DFT results

When FeZr4N2 (Cmcm) is calculated with DFT-r2SCAN, the N(EF) is 0.42 per eV per atom.
We ran DFT-r2SCAN on IrFe2Hf3 (P4/mmm) and found that its m(Fe) is 1.33 μB.